Simulation summary

We ran PET-OMat-S (machine-learned potential) on Pb3CdTe4 (C2/m) and found that its frequency of the lowest Γ-point optical mode (negative values denote imaginary frequencies) is 25.96 cm⁻¹.
When the (100) surface of anti-Ruddlesden–Popper Ca4As2O (I4/mmm) (4.5 Å film) is calculated with r2SCAN+rVV10, the electron affinity χ is 2.08 eV.
We ran PBE on the hexagonal tantalum disilicide (0001) surface (d_slab = 11.0 Å) and found that its average nearest-neighbor distance is 2.598 Å, its slab thickness d between the centres of the outermost atoms is 9.009 Å and its shortest interatomic distance is 2.544 Å.
We ran PBE on a freestanding sheet of TiSn2Se6 (C2/m, monoclinic) (1L) and found that its vacuum work function is 5.53 eV.
When BaSrTiPbO6 (Pmm2) is calculated with SevenNet-0 (machine-learned potential), the B0 is 90 GPa.
We ran PBEsol on the (100) surface of lutetium chromite (LuCrO3) (Pnma, orthorhombic) (d_slab = 11.0 Å) (remark: not the ground state) and found that its valence band maximum below the vacuum level is 4.01 eV.
We ran PBEsol on N(O) in rutile tin(IV) oxide (P42/mnm, tetragonal) (+3% equibiaxial strain parallel to (001), N doping level 25%) and found that its net spin magnetic moment per cell is 1 μB and its max. atomic spin moment ms is 0.309 μB.
We ran PBEsol on ordered Sc0.5Ga0.5N (C2/m, monoclinic) and found that its cell volume per atom is 10.3 Å³/atom.
We ran WC on the ordered LiCd0.5Zn0.5P (11-20) surface (R3m, rhombohedral) (d_slab = 6.3 Å) and found that its electron affinity χ is 3.44 eV.
We ran PBEsol on V(O)[0] (site 1 of 2) in Na5ReO6 (C2/m, monoclinic) (supercell of 36 atoms) and found that its net spin magnetic moment per cell is 2 μB.
When Se(Mo)[0] in TiMoS3Se (P3m1, trigonal) (pure-element reservoirs, 24-atom supercell) is calculated with PET-MAD-S 1.6 (machine-learned potential) (remark: doubtful: it includes the strain energy of another functional's geometry), the defect formation enthalpy ΔHf is 5.82 eV.
We ran LDA on Se substituting for As (site 1 of 4) in In5PAs4 (Cm) (1 in 12) (remark: doubtful: it includes the strain energy of another functional's geometry) and found that its ΔE_sub is -0.18 eV.
When Li2ClF (P4/mmm, tetragonal) is calculated with SevenNet-l3i5 (machine-learned potential), the cell volume per atom is 13.0 Å³/atom.
We ran LDA on ordered In0.75Ga0.25Sb0.25P0.75 (R3m, rhombohedral) and found that its formation energy is -0.16 eV atom⁻¹.
When a thin film exposing the (001) face of manganese monophosphide (MnP) (thickness ~9 Å, As replacing the outermost P atoms) is calculated with PBE, the magnetization M is 0.92 μB/atom.
When BaSrTiSnO6 (I-4, tetragonal) is calculated with PBE, the conduction-band effective mass is 0.57 m_e.